DFT results

crystal	symmetry	system	functional	result
MgRhAuIn	P4mm	-	DFT-r2SCAN	G-modulus 32.4 GPa; Young's modulus E 89.2 GPa; negative ratio of transverse to axial strain 0.38; density 10.7 g/cm3; bulk modulus 119 GPa; elastic anisotropy index Aᵁ 4.4
Sr2LaAl9	R-3m	-	DFT-r2SCAN	G-modulus 40.9 GPa; Young's modulus E 101 GPa; negative ratio of transverse to axial strain 0.23; density 3.57 g/cm3; bulk modulus 62.4 GPa; elastic anisotropy index Aᵁ 0.17
La3HfP4	Cmmm	-	DFT-r2SCAN	calculated Eg 0.00 eV
Ti3Pt4	R-3	-	DFT-r2SCAN	density of states at the Fermi energy 0.66 per eV per atom
Gd2AgHg	Fm-3m	-	DFT-r2SCAN	cell volume per atom 25.3 Å³ per atom
SrMnRhGe2	I-4m2	-	DFT-HSE06	calculated Eg 0.00 eV
Ca2Pt4Zn3Al	P-4m2	-	DFT-r2SCAN	minimum platinum–zinc bond distance d_min 2.48 Å; minimum platinum–aluminum bond distance d_min 2.52 Å; minimum calcium–zinc bond distance d_min 3.14 Å
Zn4Ga4Al3	P-1	-	DFT-r2SCAN	average Zn Bader charge -0.26 e; average Ga Bader charge -0.22 e; average Al Bader charge 0.63 e
BiMgPaO6	P312	-	DFT-r2SCAN	energy above the ground-state hull 69 meV per atom; E_coh 5.54 eV atom⁻¹; density 7.90 g/cm3; DFT+SOC formation energy -2.452 eV atom⁻¹
Ag2MoTe4O12	C2/c	-	DFT-r2SCAN	stiffness coefficient c46 -5.8 GPa
C18H26N2O10P2	P-1	-	r2SCAN+rVV10	cell volume per atom 8.8 Å³ per atom
TaNb14Rh	Cmmm	-	DFT-r2SCAN	optical reflectivity R at 450 nm 57 %; optical reflectivity R at 550 nm 61 %; optical reflectivity R at 633 nm 64 %; optical reflectivity R at 650 nm 64 %
Cs2Cd2Se2S	C2/m	-	r2SCAN+rVV10	cesium electric field gradient (Vzz) 8.16 ×10²¹ V/m²; Cs-site field-gradient asymmetry parameter 0.69; absolute value of eQV_zz/h at the cesium nucleus 0.677 MHz; maximum cesium nuclear quadrupole resonance (NQR) frequency 0.138 MHz; cadmium electric field gradient (Vzz) 4.63 ×10²¹ V/m²; Cd-site field-gradient asymmetry parameter 0.92
NaPtPb2	Cmcm	-	DFT-r2SCAN	density of states at the Fermi energy 0.33 per eV per atom
Ag3Au6Al	P21/m	-	DFT-r2SCAN	minimum gold–aluminum bond distance d_min 2.65 Å; minimum Au–Au interatomic distance 2.83 Å; minimum silver–gold bond distance d_min 2.84 Å
CaNi3Ge2	P6/mmm	-	DFT-HSE06	calculated Eg 0.00 eV
CsAg2P2Se6	P-1	-	r2SCAN+rVV10	cell volume per atom 27.9 Å³ per atom
Mg3Pt2Sn2	P63/mmc	-	DFT-r2SCAN	optical reflectivity R at 450 nm 58 %; optical reflectivity R at 550 nm 62 %; optical reflectivity R at 633 nm 58 %; optical reflectivity R at 650 nm 60 %
GdYS2F2	P4mm	-	DFT-r2SCAN	n-type DOS effective mass 0.48 mₑ; conduction band effective density of states Nc at 300 K 8.5e+18 cm^-3; splitting between the lowest CB and the next like-spin CB 0.98 eV; hole eff. mass 0.73 mₑ; valence band DOS mass 1.9 mₑ; Nv at 300 K 6.7e+19 cm^-3
Nb4FeGe3	I4/mcm	-	DFT-r2SCAN	density of states at the Fermi energy 0.45 per eV per atom
KPbLaCl6	P42nm	-	r2SCAN+rVV10	electron occupation of the 3p subshell per potassium atom 6.0; occupied K 3p band center relative to the valence band maximum -11.18 eV; electron occupation of the 6s subshell per lead atom 2.0; occupied Pb 6s band center relative to the valence band maximum -5.50 eV; electron occupation of the 6p subshell per lead atom 1.2; electron occupation of the 5d subshell per lanthanum atom 1.5
Ag2ZnI3Br	Pmn21	-	r2SCAN+rVV10	electron occupation of the 4d subshell per silver atom 9.9; occupied Ag 4d band center relative to the valence band maximum -2.66 eV; electron occupation of the 3d subshell per zinc atom 10; occupied Zn 3d band center relative to the valence band maximum -6.54 eV; electron occupation of the 5p subshell per iodine atom 5.5; occupied I 5p band center relative to the valence band maximum -2.13 eV
Sc3Ir2Ga3	P-62m	-	DFT-r2SCAN	E_f -0.77 eV atom⁻¹
C20H11ClN2O2	P-1	-	r2SCAN+rVV10	average electron effective mass 3.50 mₑ
C14H19NO3S	P-1	-	r2SCAN+rVV10	nitrogen electric field gradient (Vzz) -11.2 ×10²¹ V/m²; N-site field-gradient asymmetry parameter 0.11; absolute value of eQV_zz/h at the nitrogen nucleus 5.55 MHz; maximum nitrogen nuclear quadrupole resonance (NQR) frequency 4.32 MHz; sulfur electric field gradient (Vzz) 3.38 ×10²¹ V/m²; S-site field-gradient asymmetry parameter 0.26
RbTl2RuF8	P2/m	Mössbauer hyperfine parameters of 99Ru	DFT-r2SCAN	Ru isomer shift δ (vs. Ru metal) 0.03 mm/s; nuclear quadrupole coupling constant of ruthenium -0.32 mm/s; ruthenium electric field gradient (Vzz) -4.19 ×10²¹ V/m²; Ru-site field-gradient asymmetry parameter 0.69
Sr2MnTe3	Pnma	-	r2SCAN+rVV10	magnetization M 0.00 Bohr magnetons per atom
Sc4Ga3Sn	Imm2	-	DFT-r2SCAN	imaginary dielectric function ε2 (interband only) at 3 eV 11; imaginary dielectric function ε2 (interband only) at 5 eV 11
LiEr2(SO4)2F3	Pbcn	-	DFT-r2SCAN	absolute value of eQV_zz/h at the sulfur nucleus 1.19 MHz; maximum sulfur nuclear quadrupole resonance (NQR) frequency 0.674 MHz
Sc6MgPd5	Immm	-	DFT-r2SCAN	electron occupation of the 3d subshell per scandium atom 1.8; scandium 3d band centre (filled states only, Fermi level at zero) -2.12 eV; electron occupation of the 4d subshell per palladium atom 9.3; palladium 4d band centre (filled states only, Fermi level at zero) -3.64 eV
SrYCuTe3	Cmcm	-	r2SCAN+rVV10 shifted to the HSE06 gap	calculated energy difference ΔE (absorption onset minus band gap) 0.65 eV; threshold energy for direct absorption of 10 per micrometer 2.89 eV; direct optical absorption coefficient α at λ = 589 nm 2.1 per μm; photovoltaic efficiency limit of a 0.5 μm film from direct optical transitions 17.1 %
YAgGa3	I-4m2	-	DFT-r2SCAN	cell volume per atom 19.0 Å³ per atom